Simulation summary

When Te incorporated on the Se sublattice (next to 1 Cu and 1 Nb) in monoclinic KCu$_2$NbSe$_4$ (#6) (substitution level 1/16) is calculated with DFT-PBEsol, the substitution energy is 0.65 eV.
When Zr incorporated on the Hf sublattice in tetragonal Hf$_2$Ge (#140) (substitution level 1/16) is calculated with DFT-PBEsol, the substitution energy is -0.13 eV.
When Bi incorporated on the Sb sublattice (site 1 of 3) in monoclinic ordered AlAs$_{0.5}$Sb$_{0.5}$ (#8) (substitution level 1/8) is calculated with DFT-PBEsol, the substitution energy is 0.44 eV.
When Sn incorporated on the In sublattice in orthorhombic Gd$_3$InO$_6$ (#36) (substitution level 1/4) is calculated with DFT-HSE06 (remark: doubtful: the cell isn't fully relaxed), the substitution energy is 1.20 eV.
We ran r²SCAN+D3(BJ) on As incorporated on the P sublattice in rhombohedral Rb$_2$K$_2$HgP$_2$ (#166) (substitution level 1/8) and found that its substitution energy is -0.24 eV.
We ran r²SCAN+D3(BJ)-ATM on Te incorporated on the Sb sublattice in orthorhombic Ga$_5$AlP$_4$Sb$_2$ (#25) (substitution level 1/8) and found that its substitution energy is 0.48 eV.
When Ti incorporated on the vanadium sublattice in monoclinic NiV$_2$Se$_6$ (#12) (substitution level 1/6) is calculated with DFT (LDA) (remark: doubtful: it includes the strain energy of another functional's geometry), the substitution energy is -0.93 eV.
We ran PET-OMat-S (machine-learned potential) on Mn substituting for Fe in FeRh3Al2 (P4/mmm) (1 in 4) and found that its substitution energy is -0.36 eV.
When Ge incorporated on the In sublattice in monoclinic Ag$_3$In (#12) (substitution level 1/8) is calculated with DFT-r2SCAN, the substitution energy is 0.87 eV.
When Cd substituting for Al in La4AlSn3 (Pmm2) (1 in 4) is calculated with rMS-RPBEl (remark: doubtful: it includes the strain energy of another functional's geometry), the substitution energy is 0.23 eV.
When vanadium incorporated on the Ti sublattice (site 2 of 2) in orthorhombic HfTi$_2$SiO$_8$ (#35) (substitution level 1/4) is calculated with DFT-HSE06, the substitution energy is 1.91 eV.
When In incorporated on the Zn sublattice (site 4 of 4) in triclinic Hg$_2$Zn$_4$STe$_5$ (#1) (substitution level 1/12) is calculated with r²SCAN+D3(BJ)-ATM (remark: doubtful: it includes the strain energy of another functional's geometry), the substitution energy is 0.94 eV.